First-principles data

the gas-phase reaction Al(CH3)3 + SiH3OSiOSiH3 → Al(Si(CH3)(OSiH3)2)(CH3)2 (second reactant: a molecular model of a twofold Si, which is a silylene; surface modeled: silica) was studied in ωB97X-D3(BJ) (remark: the new group bends back onto the metal, which a surface may not allow), where its Hirshfeld charge on Al in the product equals 0.41 e and its reaction-centre Si charge in the product by Hirshfeld partitioning equals 0.34 e.
Within ωB97X-D3(BJ), the gas-phase reaction Al(CH3)3 + cyclo[NHSiH2NHSiH2] → Al(NHSiH2NHSiH2CH3)(CH3)2 (second reactant: a molecular model of a silazane ring of two Si; surface modeled: silicon nitride) (remark: the new group bends back onto the metal, which a surface may not allow) is found to have a Hirshfeld charge on Al in the product of 0.48 e and a reaction-centre Si charge in the product by Hirshfeld partitioning of 0.40 e.
Within ωB97X-D3(BJ), the gas-phase reaction Al(CH3CH(CH3)O)(CH3)2 + cyclo[CH2SiH2CH2SiH2] → Al(CH2SiH2CH2SiH2CH3)(CH3CH(CH3)O)(CH3) (second reactant: a molecular model of a carbosilane ring of two Si; surface modeled: a low-k organosilicate) (remark: the new group bends back onto the metal, which a surface may not allow) is found to have a Hirshfeld charge on Al in the product of 0.51 e and a reaction-centre Si charge in the product by Hirshfeld partitioning of 0.38 e.